Calculated properties

| Formula | Space group | Theory | Mean plasma frequency [eV] |
|---|---|---|---|
| YHf4N4 | I4/m | r2SCAN, from the Fermi surface | 4.24 |
| Sc2RhCu | Pmma | r2SCAN, from the Fermi surface | 4.55 |